{"formula": "K3AlAs2", "sg": "P-1, no. 2", "case": "substitutional Si on the Al site, site 2i at 0.17 0.11 0.51, in the growth that favours it most", "xc": "r²SCAN+rVV10 with HSE06 band edges", "formation energy with Fermi level in mid gap [eV]": 0.07}
{"formula": "MgSiAsP", "sg": "Cc, no. 9", "case": "Mg vacancy, in the growth that favours it most", "xc": "r²SCAN with HSE06 band edges", "remark": "further charges may be stable", "formation energy with Fermi level at valence band top (charge +2) [eV]": 2.24, "formation energy with Fermi level at valence band top (charge 0) [eV]": 2.84, "formation energy with Fermi level at valence band top (charge -1) [eV]": 3.09, "formation energy with Fermi level at valence band top (charge -2) [eV]": 4.08}
{"formula": "GdTaO4", "sg": "P2/c", "case": "(001) surface, ending in O over O and GdTa, from the bulk band edges", "xc": "hybrid DFT (HSE06)", "ionization energy [eV]": 8.56}
{"formula": "CaAl2O(BO3)2", "sg": "R-3c, no. 167", "case": "(01-18) surface, O-terminated, with Al, O and O beneath, from the bulk band edges", "xc": "DFT (r2SCAN)", "electron affinity [eV]": 2.19}
{"formula": "θ-Al2O3", "sg": "C2/m, no. 12", "case": "complex of the Al vacancy and a H interstitial", "xc": "hybrid DFT (HSE06)", "transition level above valence band (+1/0) [eV]": 0.32, "transition level below conduction band (+1/0) [eV]": 6.25, "transition level above valence band (0/-1) [eV]": 1.04, "transition level below conduction band (0/-1) [eV]": 5.53, "transition level above valence band (-1/-2) [eV]": 1.91, "transition level below conduction band (-1/-2) [eV]": 4.66}
{"formula": "K6ZnBi5", "sg": "Pmmn, no. 59", "case": "(011) surface, KBi-terminated, with K beneath", "xc": "r²SCAN+rVV10", "work function [eV]": 2.71}
{"formula": "Ca2Al2Sn2O9", "sg": "Pbcn, no. 60", "case": "Sn antisite on the Ca site, in the growth that favours it most", "xc": "r²SCAN with HSE06 band edges", "remark": "further charges may be stable", "formation energy with Fermi level in mid gap [eV]": 0.11}
{"formula": "InTaxNb1−xO4 (x = 0.25)", "sg": "P2/c, no. 13", "case": "random alloy", "xc": "DFT (r2SCAN)", "energy of formation [eV/atom]": -2.54}